DFT results

We ran MVS on BaRuCdH₆ [Cm, no. 8] (remark: doubtful) and found that its direction-averaged hole mass mh (harmonic mean) is 2.702 mₑ.
We ran r²SCAN+SOC on Pd₂Cd₅Cu [Cmmm, no. 65] and found that its calculated energy band gap is 0.00 eV.